1. rhombohedral Nb2VWC3 (R3m), point defect Va_Nb⁰ (3-fold site), supercell of 28 atoms: PBEsol DOS within ~0.4 eV of EF 0.501 states/eV per atom
2. Ca2LaAl9 (R-3m), Ba substituting for La, 1 in 4: r²SCAN DOS within ~0.4 eV of EF 0.418 states/eV per atom
3. rhombohedral Al4Hf2ZrC6 (R-3m), point defect Zr_Hf⁰, supercell of 52 atoms: r²SCAN (remark: doubtful) DOS within ~0.4 eV of EF 0.120 states/eV per atom
4. body-centered cubic gold: r2SCAN-L DOS within ~0.4 eV of EF 0.277 states/eV per atom
5. Ta3C2 (R-3m): r²SCAN DOS within ~0.4 eV of EF 0.314 states/eV per atom
6. Ni2In3 (P-3m1): MS-B86bl DOS within ~0.4 eV of EF 0.346 states/eV per atom
7. hexagonal PtAg5 (P-6m2), point defect Cu_Ag (site 2 of 3), substituted fraction x = 1/20: optB88-vdW (remark: doubtful) DOS within ~0.4 eV of EF 0.350 states/eV per atom
8. tetragonal LaIr2Zn2B (P4/mmm), point defect Ba_La, substituted fraction x = 1/4: HSEsol DOS within ~0.4 eV of EF 0.261 states/eV per atom
9. trigonal Mn2Fe3Co (P3m1), point defect Ni_Co, substituted fraction x = 1/6: HSE06 DOS within ~0.4 eV of EF 0.217 states/eV per atom, spin polarization near EF -18.87 %, total magnetization of the cell 102.9 μ_B, largest on-site spin moment 3.632 μ_B
10. tetragonal ZrTiFe2 (P4/mmm), point defect Va_Zr⁰, supercell of 32 atoms: PBEsol (remark: doubtful: the average over energy may be far from the value at the Fermi level itself, and can even change the other way) DOS within ~0.4 eV of EF 0.722 states/eV per atom
11. Pt9Ge5As (Cmcm), far pair: HSE06 DOS within ~0.4 eV of EF 0.296 states/eV per atom
12. monoclinic Sb3AsTe3 (C2/m), point defect Va_Sb⁰ (site 2 of 3), supercell of 42 atoms: rVV10 DOS within ~0.4 eV of EF 0.395 states/eV per atom
13. orthorhombic NbVMo2Pt8 (Fmmm): r2SCAN-L DOS within ~0.4 eV of EF 0.661 states/eV per atom, enthalpy of mixing ΔH_mix from the Pmmm end members NbMoPt4 and VMoPt4 -0.913 meV/atom
14. monoclinic LaRuSi2 (P2_1/m): MS0 DOS within ~0.4 eV of EF 0.393 states/eV per atom
15. trigonal Pt2Ge (P31m): HSE06 DOS within ~0.4 eV of EF 0.179 states/eV per atom
16. Ni6CuIn5 (P-6m2), Ga substituting for In (site 2 of 4), 1 in 15: HSE06 DOS within ~0.4 eV of EF 0.309 states/eV per atom